The Ga(Si) defect in MnP-type nickel monosilicide (space group Pnma) (1 of 16 replaced) was studied in DFT (PBE), where its lattice constant a equals 5.220 Å, its lattice constant b equals 3.327 Å, its lattice constant c equals 5.670 Å, its mean distance from the doped site to its 8 nearest neighbours equals 2.502 Å and its change in volume per atom equals 0.764 %.

Within DFT (PBE), a film, in (112̄0) orientation, of As (arsenic) (approximately 10 Å thick) is found to have a lattice constant a of 4.215 Å, a lattice constant b of 5.682 Å, a mean distance to the nearest neighbour of 2.432 Å and a height between the outermost atoms of 7.340 Å.

Ge5SiN8 (space group I-4) was studied in DFT (PBE), where its lattice constant a equals 6.831 Å and its lattice constant c equals 6.767 Å.

The Ge(Ga) defect in GaIn₃P₂As₂ (space group P4̄m2) (1 of 4 replaced) was studied in DFT (PBE), where its lattice constant a equals 4.226 Å, its lattice constant c equals 11.92 Å, its mean distance from the doped site to its 4 nearest neighbours equals 2.556 Å and its change in volume per atom equals 0.871 %.

Within DFT (PBE), Sn₄AuPd₆Ag (space group P3̄m1) is found to have a lattice constant a of 4.624 Å and a lattice constant c of 11.55 Å.

Within DFT (PBE), K2PbSiTe4 (space group C2/m) is found to have a lattice constant a of 16.83 Å, a lattice constant b of 4.215 Å, a lattice constant c of 7.905 Å, a density of 4.987 g/cm³, a mean distance to the nearest neighbour of 3.043 Å and a β of the conventional cell of 102.0 °.

Nb₂TiZrN₄ (space group C2/m) was studied in DFT (PBE), where its lattice constant a equals 10.40 Å, its lattice constant b equals 3.127 Å, its lattice constant c equals 5.419 Å, its density equals 7.273 g/cm³, its mean distance to the nearest neighbour equals 2.170 Å and its β of the conventional cell equals 99.20 °.

Within DFT (PBE), the S(O) defect in LaRbO₂ (space group R3̄m) (1 of 14 replaced) is found to have a lattice constant a of 3.794 Å, a lattice constant c of 20.16 Å, a mean distance from the doped site to its 3 nearest neighbours of 2.911 Å and a change in volume per atom of 3.929 %.

Co₂Ti₃Si₃ (space group Cmcm) was studied in DFT (PBE), where its lattice constant a equals 3.691 Å, its lattice constant b equals 9.682 Å, its lattice constant c equals 12.24 Å, its density equals 5.252 g/cm³, its mean distance to the nearest neighbour equals 2.369 Å and its mean distance from Ti to its 15 nearest neighbours equals 2.902 Å.

Within rev-vdW-DF2, Mo₂SSeTe₂ (space group P3m1) is found to have a lattice constant a of 3.383 Å and a lattice constant c of 13.28 Å.

Within PBE+D3(BJ), the Zr(Ti) defect in ordered Hf₀.₅Ti₀.₅Cl₄ (space group P2) (1 of 4 replaced) is found to have a lattice constant a of 6.098 Å, a lattice constant b of 7.368 Å, a lattice constant c of 6.264 Å, a mean distance from the doped site to its 6 nearest neighbours of 2.500 Å and a change in volume per atom of 1.339 %.

AuPt₇ (space group Fm3̄m) was studied in DFT (PBEsol), where its lattice constant a equals 7.873 Å.